Simulation summary

Task: estimate the rev-vdW-DF2 on r2SCAN+rVV10 geometries result for the reaction Si-O + HF → Si-F + H-O of one molecule with one Si-O bond in amorphous SiO2 (at one 1.65 Å bond picked for a low product, with the attacked Si bonded to 4 O, and the leaving O to 2 Si at an angle of 157° to the bond) (remark: not checked against measurements; a learned potential made the glass).
Answer: energy of the molecular precursor state relative to the gas-phase molecule plus the empty glass -0.19 eV

Task: estimate the HSE06 on r2SCAN geometries result for a Ga atom (bonded to 5 O; 3.57 Å from the defect) at an O vacancy holding one H (charge -1; as H on metal; the missing O was bonded to 3 Ga; nearest metals Ga at 1.5 Å, Ga at 1.7 Å, Ga at 1.9 Å, Ga at 3.3 Å and Ga at 3.5 Å) in amorphous gallium zinc oxide with an atomic Ga:Zn ratio of 5:1 (remark: such values missed their lab check; a learned potential made the glass; metals trap two of the electrons, and in HSE06 such forms are almost never as stable as charge +1).
Answer: ⁷¹Ga NMR quadrupolar coupling parameter C_Q -23.1 MHz

Task: estimate the r2SCAN result for a Si atom (bonded to 4 O at 1.60 to 1.62 Å; 5.2 Å into the amorphous SiO2 from the electrode's outer plane) in a stack of Mo(110)/a-SiO<sub>2</sub>/Mo(110) stack with 1.8 extra O atoms per nm² (remark: one small model of the interface; the stack has a lower, rebuilt form).
Answer: Bader charge on Si in the ground state 3.37 e and screening charge (electrons gained) on the core-hole atom in bands within roughly 1 eV of E<sub>F</sub> 0.00

Q: What does transition-state theory on HSE06-D3(BJ)//r2SCAN+rVV10 give for the reaction OH* + N2H4 → NHNH2* + H2O (surface group's replacement) on amorphous InGaZnO4 with 6.9 OH per nm² (1.16 nm² cell) (remark: not checked against measurements; a higher saddle may lie on the way; one patch of a glass that a learned potential made; the barrier may be largely the molecule's release from another site; the products lie above the transition state)?
A: The common logarithm of the reaction rate in s⁻¹ per open site under 1 Torr of reactant gas at 300 °C is 1.8, the common logarithm of the reaction rate in s⁻¹ per open site under 1 Torr of reactant gas at 400 °C is 1.6, the log_10 k(100 °C) for barrier crossing by the adsorbed reactant (k in s⁻¹) is -0.9, the log_10 k(200 °C) for barrier crossing by the adsorbed reactant (k in s⁻¹) is 2.0, the log_10 k(300 °C) for barrier crossing by the adsorbed reactant (k in s⁻¹) is 3.9 and the log_10 k(400 °C) for barrier crossing by the adsorbed reactant (k in s⁻¹) is 5.2.

Q: What does scalar-relativistic ωB97M-V give for a neutral Si atom interacting with a neutral Zn atom in vacuum (head-on approach along the lowest potential curve found, at the stated c.m. energy) (remark: not checked against measurements)?
A: The distance of closest approach at 1000 eV is 0.4665 Å and the distance of closest approach at 3000 eV is 0.3116 Å.

Q: What does a collision-limit estimate on CCSD(T)//PBE0-D3(BJ) give for the gas-phase reaction InMe2Et → InMe2 + Et (remark: not checked against measurements)?
A: The log10 of the upper limit to the high-pressure-limit rate constant (s⁻¹) at 200 °C is -8.3, the log10 of the upper limit to the high-pressure-limit rate constant (s⁻¹) at 300 °C is -3.6 and the log10 of the upper limit to the high-pressure-limit rate constant (s⁻¹) at 400 °C is -0.3.

Task: estimate the optB88-vdW//rev-vdW-DF2 result for SiF<sub>2</sub>I<sub>2</sub> adsorbed on the Si-terminated (112) surface of tetragonal WSi<sub>2</sub> (remark: the same calculation in rev-vdW-DF2 missed its lab check on binding energies).
Answer: ΔG<sub>ads</sub> (harmonic approximation, 200 °C, 10 Pa) 0.65 eV, ΔG<sub>ads</sub> (harmonic approximation, 300 °C, 10 Pa) 0.91 eV and ΔG<sub>ads</sub> (harmonic approximation, 400 °C, 10 Pa) 1.17 eV

Q: What does HSE06 give for Cu<sub>Zn</sub>-V<sub>O</sub> in wurtzite zinc monoxide (charge +2, spin 1/2, about Cs symmetry, nucleus: Zn with 4 O at 1.94 to 2.02 Å, 2.89 Å from the atom with the most spin, mean of 2 alike) (remark: the isotropic part lacks core polarization)?
A: The zinc-67 hyperfine interaction along the principal axis of weakest coupling is -0.98 MHz, the intermediate-magnitude principal value of the ⁶⁷Zn hyperfine tensor is -1.29 MHz and the largest-magnitude principal value of the ⁶⁷Zn hyperfine tensor is -1.64 MHz.

Q: What does B2GP-PLYP-D3(BJ)//ωB97X-D3(BJ) give for the gas-phase dissociation SiF2Cl → SiFCl + F (remark: not checked against measurements)?
A: The D_0 is 4.60 eV.

Q: What does r2SCAN-D4//ωB97X-D3(BJ) give for IrCl2⁺ formation from gas-phase IrFCl2 (e⁻ + IrFCl2 → IrCl2⁺ + F + 2e⁻) (remark: not checked against measurements)?
A: The thermodynamic energy threshold E<sub>thr</sub> at 0 K is 13.18 eV.

Q: What does r2SCAN give for a struck Hf lattice atom in hafnium(IV) oxide (monoclinic baddeleyite structure, axes a < b < c, β = 99°, bonded to 7 O, 192-atom cell at 0 K, kicked about 3° off [100], 33° from pointing at a bonded neighbour, on a line that passes 1.1 Å from the O atom 1.7 Å ahead, one trajectory after a recoil of 14.3 eV) (remark: not checked against measurements)?
A: The stored defect energy after relaxation is 2.84 eV.

Q: What does r2SCAN give for Ca substituting for Au at the unstable stacking fault for 1/6[11-2] slip on (111) in gold in Fm-3m?
A: The calcium Bader net charge at the nearest site to the fault plane is 1.41 e, the nearest-neighbor distance of Ca on the site nearest the fault plane is 2.927 Å, the Bader charge of Ca far from the fault is 1.40 e, the shortest bond length of Ca in the bulk-like region away from the fault is 2.95 Å and the V<sub>rel</sub> (far from the fault) is 6.9 Å^3.

Q: What does RPBE//r2SCAN+rVV10 give for the removal of one surface atom as AgCl(g) on Cl adsorbed on clean Ag(111), coverage 10.4 nm⁻² (lateral cell area of 0.86 nm²) (remark: not checked against measurements; a rebuilt layer, which a real surface needn't reach; an upper bound)?
A: The minimum removal energy over the sites sampled, any ligands coming from the surface is 0.55 eV.

Task: estimate the B3LYP-D4/C-PCM result for the Ge-O bond-breaking step for Ge (cluster model GeH(GeH<sub>3</sub>)<sub>2</sub>-OH) reacting with HF in water (3 additional explicit H₂O, etchant at 1 mol L⁻¹, associative reaction path) (remark: this method missed its lab check).
Answer: Gibbs free energy increase at 25 °C between the two points that define the ωB97M-V barrier 64.1 kJ/mol

Q: What does r2SCAN+rVV10//rev-vdW-DF2 give for the reaction Hf(HN(CH3)2)(N(CH3)2)N* → Hf(N(CH3)2)N* + HN(CH3)2* on Hf/N-terminated HfN(100) (remark: this method puts whole depositions too far uphill; the program warned about an electronic state)?
A: The reaction energy for separately adsorbed reactants and products is 0.22 eV.

Task: estimate the PBE0-D3(BJ)//ωB97X-D3(BJ) result for the gas-phase dissociative ionization e⁻ + GeCl(OEt) → GeCl + OEt⁺ (rearranged) + 2 e⁻ (remark: not checked against measurements).
Answer: thermodynamic energy threshold E<sub>thr</sub> at 0 K 10.14 eV